Simulation summary

Calculations on interstitial H next to interstitial N in wurtzite AlN (P63mc) (charge +1, C1 symmetry, atom: the defect's H, with 1 N as neighbours) with r²SCAN yield a largest eigenvalue of the on-site force-constant matrix (all other atoms held fixed) of 35.0 eV/Å², an on-site force constant along the intermediate principal axis (all other atoms fixed) of 8.05 eV/Å², a self-force constant along the softest principal axis with the rest of the lattice frozen of 4.06 eV/Å² and a ΔZPE (H − D, harmonic approximation) of 99 meV.

Calculations on an interstitial Li atom in orthorhombic MoN (Pnma, #62) with r²SCAN yield a Bader charge on Li of 0.78 e, a local magnetic moment on Li of 0 μB, a relaxation volume ΔV_rel of 6.6 Å^3, a d_min(Li-N) of 1.74 Å and a d_min(Li-Mo) of 2.25 Å.

Calculations on aluminum substituted on an Mo site at the coincidence interface of tetragonal MoSi2(110) with ruthenium(0001) (solute coverage 1 atom per 1.24 nm², 7:19 coincidence cell, 4.2° rotation, Ru strained 1.6% and 1.3%) with RPBE (remark: the same calculation in r2SCAN missed its lab check; an idealized interface, with no sites tried inside the Ru; a lower structure may exist; a lower, rearranged form isn't counted; the conductor would break within itself first) yield a Rice-Wang strengthening energy per solute atom (positive = strengthening, negative = embrittling), solute remaining on the MoSi2 surface of -0.81 eV.

Calculations on a Re substitutional on In in monoclinic ordered In0.125Al0.875N (Cm, #8) (chemically ordered alloy) with G0W0@r2SCAN + r2SCAN relaxation energies (remark: spin-orbit coupling matters here, and is left out; less sure for a partly filled d or f shell; the host's gap may be too narrow; not converged with the cell's size; not checked against measurements) yield an ε(0/+1) − Ev of 3.56 eV.